Within r2SCAN+rVV10, the band of the antisymmetric Si-H stretch of SiH3 bonded to Si (one mode per cell) at the reacting site after the step Si2H6(g) → Si2H5* + H* (at two bonded surface atoms (bare Si and bare Ge)) on H/Si(110) (H-capped everywhere but the reacting site) (cell covering 1.3 square nanometres) (remark: the product may have lower forms) is found to have a harmonic wavenumber of 2226 cm-1, an anharmonic wavenumber (Morse estimate) of 2149 cm-1 and a harmonic wavenumber with D in place of H of 1609 cm-1.
An O atom (bonded to 4 In; 3.51 Å from the defect) at interstitial H (charge -1; as a hydroxyl; nearest metals In at 2.3 Å, In at 2.6 Å, In at 2.7 Å, In at 2.9 Å and In at 3.0 Å) in In₂O₃ with an amorphous structure was studied in r2SCAN (remark: not checked against measurements; a learned potential made the glass; metals trap two of the electrons, and in HSE06 such forms are almost never as stable as charge +1; includes a lasting rearrangement of the glass; without the cell's charged background, about 0.2 eV higher per unit of positive charge; with the core hole its sign may differ), where its initial-state O 1s binding-energy shift (relative to its element's mean in the defect-free film) equals 0.14 eV and its initial-state O 1s binding-energy shift (relative to the same atom without the defect) equals -0.13 eV.
Within PBEsol on rescaled r2SCAN geometries, interstitial C paired with V substituting for Cu in Cu (Fm3̄m, No. 225) (108-atom host supercell) (remark: not checked against measurements) is found to have a binding energy (of the most stable configuration found, positive if they attract) of 1.157 eV.
Within DD-r2SCAN, a tin atom occupying a silicon lattice site paired with the silicon vacancy in quartz (O₂Si) (P3₂21, No. 154) (M_tot = 0 μ_B at q = 0, M_tot = 1 μ_B at q = -1) (remark: the same atoms are lower as another defect) is found to have a transition level above valence band (0/-1) of 4.37 eV and a transition level below conduction band (0/-1) of 6.21 eV.
Within HSE06, As on Si's site near the interface of pseudomorphic Si0.75Ge0.25 on Si(001) (depth 2.0 Å in Si (interface 1), site coordinated by 4 Si) (remark: one site in one model; shallow levels aren't counted) is found to have a stable charge across the gap of Si0.75Ge0.25 of 1 e.
An ordered monolayer of the phosphonic acid C4H11O3P (R-PO(OH)2 → RPO3* + H2, R = butyl) on bare (110) surface of NiAl (areal density 3.46 nm⁻², 2-molecule supercell) was studied in r2SCAN+rVV10 on rev-vdW-DF2 geometries (remark: this kind of calculation missed its lab check; such changes were mostly too negative; the molecules pull a cation off the surface, and may etch it), where its change in work function on coating equals -1.85 eV.
Nitrogen trapped by the aluminum vacancy in AlCV₂ (P6₃/mmc, No. 194) was studied in r2SCAN (remark: not checked against measurements), where its log10 of the vacancies per host atom needed to trap half of the N (100 °C) equals -4.3, its log10 of the vacancies per host atom needed to trap half of the N (400 °C) equals -3.0 and its log10 of the vacancies per host atom needed to trap half of the N (800 °C) equals -2.4.
Within RPBE//rev-vdW-DF2, SiH₃N(CH₃)₂* → N(CH₃)₂* + SiH₃* on the (100) face of CoSi, Co/Si-terminated, with 1.3 iPr-amd nm⁻² preadsorbed (1.56 nm² cell, iPr-amd: N,N'-diisopropylacetamidinate) (remark: the program warned about an electronic state; only an estimate, as no saddle converged; the clean surface's cell may differ in width) is found to have an energy of the transition state less that on the clean surface, both relative to the gas of 1.49 eV.
A lanthanum atom occupying a hafnium lattice site paired with a sulfur atom occupying an oxygen lattice site in monoclinic HfO₂ (charge 0, spin 1/2, on the O site with 3 Hf at a mean 2.08 Å, about C1 symmetry, nucleus: O with 3 Hf at 2.09 to 2.23 Å and 1 La at 2.42 Å, 3.01 Å from the atom with the most spin) was studied in HSE06 (remark: this charge is never the stable one), where its net p spin on the atom (in its PAW sphere) equals 0.018 electrons.
The etch step *Si + *NH2 + HBr(g) → *Si-Br + NH3(g) (HBr turning NH2 into NH3; once the site has reacted with 2 HBr) on adsorbate-free β-Si₃N₄(0001) (computational cell spanning 1.50 nm² in the surface plane) was studied in r2SCAN+rVV10 (remark: not checked against measurements; a higher saddle may lie on the way; a ligand bridges two atoms, which the equation doesn't show; includes a rearrangement after desorption; the surface is metastable, as it has a lower form), where its overall barrier (largest rise from any state to a later one, desorption included) equals 2.08 eV.
N on O's site next to a vacancy of Y in cubic Y2O3 (Ia-3) (charge +4, C1 symmetry) was studied in HSE06 at r2SCAN's lattice, where its mean distance from N to 3 O neighbours (for the defect's N) equals 1.243 Å.
The reaction Br(g) → Br(surface) on Br/Al(100) with 9.4 Br atoms nm⁻² adsorbed on the originally clean surface (simulation cell with a 1.27 nm² cross-section parallel to the surface) was studied in rev-vdW-DF2//r2SCAN+rVV10 (remark: r2SCAN+rVV10 missed its lab check; a rebuilt layer, which a real surface needn't reach), where its mean reaction energy (from zero up to this coverage) equals -3.07 eV.
Within HSE06 on r2SCAN geometries, a Zn atom (neighbours O at 1.92, 1.96, 2.05 and 2.08 Å; nearest metal Ga at 2.82 Å; 5.16 Å from the defect) at an O vacancy (charge +1; the missing O was bonded to 2 Ga and 1 Zn; nearest metals Ga at 1.9 Å, Zn at 2.2 Å, Ga at 2.7 Å, Ga at 3.1 Å and Ga at 3.3 Å) in amorphous Ga-Zn-O with Ga:Zn = 2:1 (remark: not checked against measurements; a learned potential made the glass; the isotropic part lacks core polarization; this form is never the stable one in HSE06) is found to have an isotropic ⁶⁷Zn hyperfine coupling of 14.9 MHz, a principal ⁶⁷Zn hyperfine value (smallest in size) of 14.1 MHz, a principal ⁶⁷Zn hyperfine value (middle in size) of 14.3 MHz and a principal ⁶⁷Zn hyperfine value (largest in size) of 16.2 MHz.
An O atom (neighbours Ga at 1.86 Å (which has 5 O), Zn at 1.93 Å (4 O), Zn at 1.95 Å (5 O); 3.22 Å from the defect) at an O vacancy (charge +2; the missing O was bonded to 1 Ga and 3 Zn; nearest metals Ga at 2.5 Å, Zn at 2.6 Å, Zn at 2.7 Å, Zn at 2.8 Å and Ga at 3.6 Å) in amorphous Ga-Zn oxide (Ga:Zn = 1:1) (1 eV broadening, energy scale calibrated to ZnO's measured peak) was studied in r2SCAN with half a core hole (remark: not checked against measurements; a learned potential made the glass; includes a lasting rearrangement of the glass), where its peak cross-section of the O K-edge absorption (1st of 4 peaks) equals 1.08 Mb, its peak cross-section of the O K-edge absorption (2nd of 4 peaks) equals 1.12 Mb, its peak cross-section of the O K-edge absorption (3rd of 4 peaks) equals 0.57 Mb and its peak cross-section of the O K-edge absorption (4th of 4 peaks) equals 0.45 Mb.
Within HISS, N3≡Si• + SH near the polar-face Si₃N₄/GaN interface (interface 2, GaN (0001̄) (N face)/amorphous Si₃N₄, d = 1.0 Å into the Si₃N₄) (remark: one site in one model; the site was built around H, so may be tight; a lower structure may be missing; the passivant doesn't stay bonded at the defect; the defect moves or rebonds away from this site; not checked against measurements) is found to have a binding energy (positive if bound) relative to a free SH radical (Fermi level at the VBM of GaN) of 7.25 eV.
Within r2SCAN+rVV10//rev-vdW-DF2, the reaction N2H4* → 2 NH2* on Ru(0001) precovered with 2.9 tmm per nm² (1.02 nm² cell, tmm: trimethylenemethane) (remark: not checked against measurements) is found to have a reaction energy (each species adsorbed separately) of -1.81 eV.
Within LDA, Ca-deficient perovskite CaTiO₃ with 1 Ca-site vacancy and 2 Ca-site Gd per 8 f.u. (lowest-energy configuration found, zero stress, space group Pm, pseudocubic axes a ≤ b ≤ c, single-domain response at 0 K and constant strain) (remark: the same calculation in r2SCAN+rVV10 missed its lab check; the perovskite cell's tilts and polarity may come from its cation order; the cell is polar, so this may be a frozen ferroelectric's response; r2SCAN+rVV10 overestimates undoped CaTiO3's permittivity) is found to have a permittivity between fields of ±1 MV/cm (along a) of 81.9, a polarization induced by 1 MV/cm (along a) of 7.16 μC/cm² and an energy density stored at 1 MV/cm (along a) of 3.51 J/cm³.
The band of the N-C stretch of CH3 bonded to N (one mode per cell) at the reacting site after the step NMe2* → NMe* + CH3* (earlier: NMe2 is adsorbed alone) on adsorbate-free Mo(110) (cell covering 1.1 square nanometres) was studied in PBEsol (remark: such values missed their lab check in r2SCAN+rVV10; the product may have lower forms), where its harmonic wavenumber equals 1082 cm-1.
An O atom (bonded to 3 Hf at 2.04 to 2.23 Å; 4.4 Å from the defect's centre; 6.6 Å into the amorphous HfO2 from the interface) at an O vacancy (charge +2; 5.2 Å into the amorphous HfO2 from the interface) in a stack of amorphous HfO₂/monolayer WS₂ stack was studied in HSE06 ΔSCF on HSE06+D3(BJ) geometries (remark: atoms' shifts narrowly missed their lab check; one small model of the interface; includes a wider rearrangement of the stack), where its core-level O 1s binding-energy shift (relative to the same atom without the defect) equals 0.88 eV.
Within HISS, Bi on In's site in zinc-blende InP (F-43m) (net spin 0 μB at charge +2 and 1 μB at charge +1) (remark: such values missed their lab check) is found to have a vertical emission energy if radiative (electron capture at charge +2) of 1.02 eV, a vertical photoionization energy (electron release from charge +1) of 1.49 eV, a vertical emission energy if radiative (hole capture at charge +1) of 0.24 eV and a vertical photoionization energy (hole release from charge +2) of 0.71 eV.
Within HSE06, an osmium atom occupying a zirconium lattice site in monoclinic O₂Zr (charge +2, spin 1, about C1 symmetry, nucleus: Os with 7 O at 1.88 to 2.10 Å, part of the defect and with the most spin) (remark: transition-metal guests' couplings missed their lab check; much of the isotropic part may be the PAW potential's error; the PAW potential made test molecules' isotropic parts too large; the orbital term is left out, and may be large; the isotropic part lacks core polarization; in a test radical the isotropic part was over 25% off the all-electron value) is found to have a principal ¹⁸⁹Os hyperfine value (smallest in size) of -261 MHz, a principal ¹⁸⁹Os hyperfine value (middle in size) of -308 MHz and a principal ¹⁸⁹Os hyperfine value (largest in size) of -354 MHz.
cleavage of CH₂C(C)CH₂* into CH₂C(C)CH* + H* on a D0₂₃ ZrAl₃(110) slab terminated by Al was studied in rev-vdW-DF2, where its C-H distance in the transition state (breaking bond) equals 1.54 Å, its magnitude of the transition state's imaginary frequency (rigid slab) equals 769 cm-1, its net Bader charge on the adsorbate in the transition state equals -3.64 e and its zero-point correction to the forward barrier equals -0.15 eV.
Within r2SCAN+rVV10, 4H-SiC(000-1), with one H on each top C atom, after replacing 1.0 H per nm² by Cl (0.98 nm² cell) (remark: on the hexagonally stacked one of this polytype's two terraces; this method missed its lab check on level shifts) is found to have a shift of the vacuum level from the unmodified surface (against the potential deep in the slab) of 0.47 eV.
A C atom (in C6H18HfN3; bonded to 3 H and N; one of 6 alike) of the adsorbed product of the step Hf(NMe2)4 → Hf(NMe2)3* + NMe2* on clean (110) surface of GaAs (adsorbed at a surface density of 0.74 × 10¹⁴ per cm²) was studied in r2SCAN ΔSCF on r2SCAN+rVV10 geometries (remark: not checked against measurements; the product may have lower forms), where its core-level C 1s binding-energy shift (relative to C bonded to 3 H and N in gaseous Hf(NMe2)4, a mean over 8 such atoms) equals -0.26 eV, its initial-state part of the C 1s shift (relative to C bonded to 3 H and N in gaseous Hf(NMe2)4, a mean over 8 such atoms) equals 1.45 eV and its final-state (screening) part of the C 1s shift (relative to C bonded to 3 H and N in gaseous Hf(NMe2)4, a mean over 8 such atoms) equals -1.71 eV.